{"compound": "trigonal Na₂BaS₂", "space_group": "#164", "method": "r2SCAN+D3(BJ)", "formation enthalpy [eV/atom]": -1.80}
{"compound": "cubic antiperovskite Sr₃NBi", "method": "PBEsol+D3(BJ)", "GH [GPa]": 43.42, "modulus of elasticity (Hill average) [GPa]": 102.1, "stiffness matrix element C11 [GPa]": 115.8, "stiffness matrix element C12 [GPa]": 20.76, "stiffness matrix element C44 [GPa]": 40.89, "Poisson's ratio (Voigt–Reuss–Hill average)": 0.175}
{"compound": "orthorhombic W₂TeO₉", "space_group": "#65", "system": "[001] axis strained uniaxially by -3.6%", "method": "PET-OMat-S (machine-learned potential)", "total energy per atom referenced to zero strain [meV/atom]": 37.11, "stress along the uniaxial loading direction (positive for tension) [GPa]": -22.77}
{"compound": "orthorhombic NiPtCoMn", "space_group": "#47", "system": "(001) in-plane biaxial strain of +1.5%", "method": "DFT (PBE)", "distance from Ni to its farthest first-shell neighbor [angstrom]": 2.647, "perpendicular strain ε⊥ along the (001) normal [%]": -1.356}
{"compound": "orthorhombic MoNb₂Si₆", "space_group": "#21", "method": "MACE-MPA-0 (machine-learned potential)", "GH [GPa]": 147.7, "modulus of elasticity (Hill average) [GPa]": 365.4, "Poisson's ratio (Voigt–Reuss–Hill average)": 0.237, "vL (polycrystal) [km s⁻¹]": 8.576, "transverse elastic wave velocity in the polycrystal [km s⁻¹]": 5.037, "elastic Debye temperature θD [K]": 685.4}
{"compound": "cubic Ni₂Si", "space_group": "#225", "system": "in the unit cell of Pd₂Si", "method": "r2SCAN meta-GGA", "total magnetic moment per atom [μ_B/atom]": 0.13}
{"compound": "zinc-blende InP", "method": "r2SCAN meta-GGA", "formation enthalpy [eV/atom]": -0.37, "measured": "formation enthalpy = -88.7 kJ/mol (298 K)"}
{"compound": "tetragonal SnSi₄Ge₅", "space_group": "#119", "system": "+3% biaxial (001) strain at constant perpendicular cell length", "method": "GFN1-xTB (tight binding)", "remark": "doubtful: the gap is so narrow that the bands may be inverted", "effective mass of electrons [m₀]": 0.20}
{"compound": "rhombohedral CoIr", "space_group": "#166", "system": "-2.4% biaxial (0001) strain at constant perpendicular cell length", "method": "DFT (PBE)", "total magnetic moment per atom [μ_B/atom]": 0.00}
{"compound": "In2AlN2As", "space_group": "P3m1", "method": "PET-MAD-S 1.6 (machine-learned potential)", "volume per atom [Å^3/atom]": 17.5}
{"compound": "trigonal Nb₂S₃Se", "space_group": "#156", "method": "rev-vdW-DF2", "volume per atom [Å^3/atom]": 20.0}
{"compound": "SnSeS", "space_group": "P1", "system": "-0.5% biaxial strain in the (001) plane", "method": "DFT-LDA", "volume per atom [Å^3/atom]": 23.0}
{"compound": "orthorhombic Zr₂SrBaO₆", "space_group": "#63", "system": "+1.6% biaxial (001) strain at constant perpendicular cell length", "method": "r2SCAN meta-GGA", "average nearest-neighbor distance [angstrom]": 2.246, "min. O–1NN distance [angstrom]": 2.104, "distance from O to its farthest first-shell neighbor [angstrom]": 2.136}
{"compound": "PbVN2", "space_group": "R-3m", "system": "at 12 GPa", "method": "DFT (PBEsol)", "lattice parameter along the a axis [angstrom]": 2.933, "c [angstrom]": 18.77, "density [g/cm3]": 10.19, "average nearest-neighbor distance [angstrom]": 2.164, "min. N–1NN distance [angstrom]": 1.990, "distance from N to its farthest first-shell neighbor [angstrom]": 1.990}
{"compound": "tetragonal Cd₂Sc", "space_group": "#141", "method": "PET-OMat-S (machine-learned potential)", "volume per atom [Å^3/atom]": 22.0}
{"compound": "monoclinic TaLuO₄", "space_group": "#13", "method": "LAK", "calculated band-gap energy [eV]": 5.02}